DFT results

Q: What does PET-OMAD-S (machine-learned potential) give for GaBSb2 [P3m1]?
A: The ΔH_f is 0.3 eV/atom.

Q: What does SevenNet-0 (machine-learned potential) give for Cs2LuTa2O8 [P4/mmm]?
A: The ΔH_f is -2.5 eV/atom.

Task: estimate the PBE+D2 result for In2GaP2As [Imm2].
Answer: ΔH_f -0.1 eV/atom

Task: estimate the DFT-PBE result for Sn2Ge3C3 [Pm].
Answer: ΔH_f 0.7 eV/atom

Task: estimate the rev-vdW-DF2 result for As3AlB2N6 [Amm2].
Answer: ΔH_f 0.3 eV/atom

Q: What does DFT-PBEsol give for PbMo5Ge6 [P3m1] (remark: doubtful: it includes the strain energy of another functional's geometry)?
A: The ΔH_f is 0.4 eV/atom.

Task: estimate the DFT-r2SCAN result for Al3Ge [P63/mmc].
Answer: ΔH_f 0.2 eV/atom

Task: estimate the DFT-PBEsol result for ordered Sc0.75Ga0.25N [Cmmm].
Answer: ΔH_f -1.6 eV/atom